Computed values

[ωB97M-V//ωB97X-D3(BJ)] the reactant complex of the gas-phase reaction Ru(C2H5)Cp(CO)2 + Si(CH3)(OSiH3)3 → Ru(CH3)Cp(CO)2 + Si(OSiH3)3(CH2CH3), singlet; second reactant: a molecular model of a methyl; surface modeled: a low-k organosilicate (remark: not checked against measurements): H − H(separated reactants) at 298 K = -24.6 kJ mol⁻¹
[r²SCAN-D4//ωB97X-D3(BJ) (ωB97X-V for some structures)] the reactant complex of the gas-phase ligand exchange MoO2(acac)2 + Al(CH3)3 → MoO2(acac)(CH3) + Al(acac)(CH3)2, singlet; acac: acetylacetonate (remark: not checked against measurements): H − H(separated reactants) at 298 K = -111.8 kJ mol⁻¹
[PBE0-D3(BJ)//ωB97X-D3(BJ)] pre-reactive complex for the protonolysis reaction Sn(NH2)Cl3 + NH3 → Sn(NH2)2Cl2 + HCl in the gas phase, singlet (remark: not checked against measurements): H − H(separated reactants) at 298 K = -56.8 kJ mol⁻¹
[ωB97M-V//ωB97X-D3(BJ)] pre-reactive complex for the protonolysis reaction Hf(NH2)3F + NH3 → Hf(NH2)4 + HF in the gas phase, singlet (remark: not checked against measurements): H − H(separated reactants) at 298 K = -66.1 kJ mol⁻¹